Calculated properties

r2SCAN + spin-orbit coupling run on PtN2 (space group Pa-3), free carriers (electrons) finished: S at carrier concentration 1e+18 cm⁻³ and T = 600 K = -797 μV K⁻¹, S at carrier concentration 1e+19 cm⁻³ and T = 600 K = -599 μV K⁻¹, S at carrier concentration 1e+20 cm⁻³ and T = 600 K = -405 μV K⁻¹, S at carrier concentration 1e+21 cm⁻³ and T = 600 K = -232 μV K⁻¹
HSE06 + spin-orbit coupling run on AgMgInSe3 (space group Cm), holes finished: S at carrier concentration 1e+18 cm⁻³ and T = 600 K = 644 μV K⁻¹, S at carrier concentration 1e+19 cm⁻³ and T = 600 K = 445 μV K⁻¹, S at carrier concentration 1e+20 cm⁻³ and T = 600 K = 248 μV K⁻¹, S at carrier concentration 1e+21 cm⁻³ and T = 600 K = 72 μV K⁻¹
r2SCAN + spin-orbit coupling run on CaSn5Se6 (space group C2/m), free carriers (electrons) (remark: The undoped crystal's own electrons and holes change the coefficient by 10 μV/K or more up to 10¹⁹ per cm³ at 600 K and up to 10¹⁹ at 900 K, and the second set's often at heavier doping and lower temperature too. Those values hang on the gap, and on giving electrons and holes the same relaxation time. r2SCAN usually makes a gap too narrow. HSE06 gives these bands a gap of 0.35 eV) finished: S at carrier concentration 1e+18 cm⁻³ and T = 600 K = -116 μV K⁻¹, S at carrier concentration 1e+19 cm⁻³ and T = 600 K = -285 μV K⁻¹, S at carrier concentration 1e+20 cm⁻³ and T = 600 K = -154 μV K⁻¹, S at carrier concentration 1e+21 cm⁻³ and T = 600 K = -53 μV K⁻¹
HSE06 + spin-orbit coupling run on half-Heusler FeZrTe, holes finished: S at carrier concentration 1e+18 cm⁻³ and T = 600 K = 751 μV K⁻¹, S at carrier concentration 1e+19 cm⁻³ and T = 600 K = 553 μV K⁻¹, S at carrier concentration 1e+20 cm⁻³ and T = 600 K = 356 μV K⁻¹, S at carrier concentration 1e+21 cm⁻³ and T = 600 K = 171 μV K⁻¹
r2SCAN + spin-orbit coupling run on AlGeP (space group P3m1), holes (remark: The undoped crystal's own electrons and holes change the coefficient by 10 μV/K or more up to 10¹⁸ per cm³ at 900 K, and the second set's often at heavier doping and lower temperature too. Those values hang on the gap, and on giving electrons and holes the same relaxation time. r2SCAN usually makes a gap too narrow. HSE06 gives these bands a gap of 1.20 eV) finished: S at carrier concentration 1e+18 cm⁻³ and T = 600 K = 511 μV K⁻¹, S at carrier concentration 1e+19 cm⁻³ and T = 600 K = 318 μV K⁻¹, S at carrier concentration 1e+20 cm⁻³ and T = 600 K = 157 μV K⁻¹, S at carrier concentration 1e+21 cm⁻³ and T = 600 K = 41 μV K⁻¹
HSE06 + spin-orbit coupling run on Rb5InPb8 (space group R-3m), holes finished: S at carrier concentration 1e+18 cm⁻³ and T = 600 K = 144 μV K⁻¹, S at carrier concentration 1e+19 cm⁻³ and T = 600 K = 435 μV K⁻¹, S at carrier concentration 1e+20 cm⁻³ and T = 600 K = 261 μV K⁻¹, S at carrier concentration 1e+21 cm⁻³ and T = 600 K = 58 μV K⁻¹
HSE06 + spin-orbit coupling run on P2TeO6F2 (space group P-3), free carriers (electrons) (remark: The electrons are so heavy that they may hop rather than move in bands, which the calculation assumes) finished: S at carrier concentration 1e+18 cm⁻³ and T = 600 K = -773 μV K⁻¹, S at carrier concentration 1e+19 cm⁻³ and T = 600 K = -575 μV K⁻¹, S at carrier concentration 1e+20 cm⁻³ and T = 600 K = -376 μV K⁻¹, S at carrier concentration 1e+21 cm⁻³ and T = 600 K = -177 μV K⁻¹
HSE06 + spin-orbit coupling run on Mg3NF3 (space group Pm-3m), holes finished: S at carrier concentration 1e+18 cm⁻³ and T = 600 K = 771 μV K⁻¹, S at carrier concentration 1e+19 cm⁻³ and T = 600 K = 572 μV K⁻¹, S at carrier concentration 1e+20 cm⁻³ and T = 600 K = 376 μV K⁻¹, S at carrier concentration 1e+21 cm⁻³ and T = 600 K = 194 μV K⁻¹
HSE06 + spin-orbit coupling run on Hf2TiPt4Sb4 (space group I-42m), holes finished: S at carrier concentration 1e+18 cm⁻³ and T = 600 K = 647 μV K⁻¹, S at carrier concentration 1e+19 cm⁻³ and T = 600 K = 449 μV K⁻¹, S at carrier concentration 1e+20 cm⁻³ and T = 600 K = 256 μV K⁻¹, S at carrier concentration 1e+21 cm⁻³ and T = 600 K = 95 μV K⁻¹
HSE06 + spin-orbit coupling run on β-PbO2 (space group P42/mnm), free carriers (electrons) finished: S at carrier concentration 1e+18 cm⁻³ and T = 600 K = -38 μV K⁻¹, S at carrier concentration 1e+19 cm⁻³ and T = 600 K = -62 μV K⁻¹, S at carrier concentration 1e+20 cm⁻³ and T = 600 K = -43 μV K⁻¹
r2SCAN + spin-orbit coupling run on LaCuMg2S4 (space group Cmcm), free carriers (electrons) finished: S at carrier concentration 1e+18 cm⁻³ and T = 600 K = -503 μV K⁻¹, S at carrier concentration 1e+19 cm⁻³ and T = 600 K = -308 μV K⁻¹, S at carrier concentration 1e+20 cm⁻³ and T = 600 K = -132 μV K⁻¹, S at carrier concentration 1e+21 cm⁻³ and T = 600 K = -39 μV K⁻¹
HSE06 + spin-orbit coupling run on β-Y2Si2O7 (space group C2/m), free carriers (electrons) finished: S at carrier concentration 1e+18 cm⁻³ and T = 600 K = -503 μV K⁻¹, S at carrier concentration 1e+19 cm⁻³ and T = 600 K = -308 μV K⁻¹, S at carrier concentration 1e+20 cm⁻³ and T = 600 K = -132 μV K⁻¹, S at carrier concentration 1e+21 cm⁻³ and T = 600 K = -50 μV K⁻¹
HSE06 + spin-orbit coupling run on In2Se2S (space group C2/m), holes finished: S at carrier concentration 1e+18 cm⁻³ and T = 600 K = 719 μV K⁻¹, S at carrier concentration 1e+19 cm⁻³ and T = 600 K = 521 μV K⁻¹, S at carrier concentration 1e+20 cm⁻³ and T = 600 K = 322 μV K⁻¹, S at carrier concentration 1e+21 cm⁻³ and T = 600 K = 128 μV K⁻¹
r2SCAN + spin-orbit coupling run on ordered ZnSe0.2S0.8 (space group I-4m2), free carriers (electrons) finished: S at carrier concentration 1e+18 cm⁻³ and T = 600 K = -368 μV K⁻¹, S at carrier concentration 1e+19 cm⁻³ and T = 600 K = -182 μV K⁻¹, S at carrier concentration 1e+20 cm⁻³ and T = 600 K = -58 μV K⁻¹
r2SCAN + spin-orbit coupling run on ZnGa2O4 (space group Imma), free carriers (electrons) finished: S at carrier concentration 1e+18 cm⁻³ and T = 600 K = -408 μV K⁻¹, S at carrier concentration 1e+19 cm⁻³ and T = 600 K = -217 μV K⁻¹, S at carrier concentration 1e+20 cm⁻³ and T = 600 K = -72 μV K⁻¹
r2SCAN + spin-orbit coupling run on LiAlB14 (space group Imma), free carriers (electrons) finished: S at carrier concentration 1e+18 cm⁻³ and T = 600 K = -546 μV K⁻¹, S at carrier concentration 1e+19 cm⁻³ and T = 600 K = -349 μV K⁻¹, S at carrier concentration 1e+20 cm⁻³ and T = 600 K = -164 μV K⁻¹, S at carrier concentration 1e+21 cm⁻³ and T = 600 K = -45 μV K⁻¹